Simulation summary

At the SevenNet-0+D3(BJ) (machine-learned potential) level, orthorhombic CSiO4 in F222 (remark: without LO-TO splitting) shows a highest zone-center phonon of 1317 cm⁻¹. According to SevenNet-l3i5 (machine-learned potential), cubic Laves phase Pd2Ca (pressurized to 4.5 GPa) has a volume of 18.6 Å³ per atom. At the PBEsol level, orthorhombic CoCs2Se2 in Ibam ((100)-plane biaxial strain: +0.8%) (remark: not the ground state) shows a largest spin moment on one atom of 2.129 μB, an energy relative to the unstrained cell of 0.559 meV/atom and a mean in-plane stress, positive in tension of 0.334 GPa. According to PET-OMat-S (machine-learned potential), LaEuAl8 in Cmmm has a formation energy of -0.33 eV per atom. At the PET-OMAD-S (machine-learned potential) level, orthorhombic ordered In0.25Al0.75Sb in Amm2 (+2% strain along [001], no Poisson relaxation) shows an energy relative to the unstrained cell of 2.689 meV/atom and a uniaxial stress, positive in tension of 1.382 GPa. At the HSE06@PBE level, a nanosheet of GeS (isotropic in-plane strain of -0.75%) shows a theoretical band gap of 2.31 eV. At the EAM (force field) level, orthorhombic Ni2Pt2Pd in Imm2 shows a lowest optical phonon at the zone centre (negative if imaginary) of 66.84 cm⁻¹. At the PBEsol level, orthorhombic NiRu3 in Pmmm ((001)-plane biaxial strain: +1%) shows a density of states within about 0.2 eV of the Fermi level of 1.211 states/eV per atom, a mean Fermi velocity of 3.778 10⁵ m/s, an energy relative to the unstrained cell of 4.441 meV/atom and a mean in-plane stress, positive in tension of 6.021 GPa.